Formula, Space group, Theory, Remark, RPA-calculated mean Li half-cell voltage on discharge to 1.5 V [V]
CrF3, R-3c, the RPA on a reaction (on r2SCAN's orbitals), -, 2.47
perovskite SrBiO₃, -, the RPA on a reaction (on r2SCAN's orbitals), -, 2.08
grattarolaite (Fe₃O₃(PO₄)), -, "the RPA on a reaction (on r2SCAN's orbitals, with some energies from r2SCAN+U)", from its rivals and with the correction of another form of a product, 2.22
BiSc(BO₃)₂, R-3, the RPA on a reaction (on r2SCAN's orbitals), -, 2.49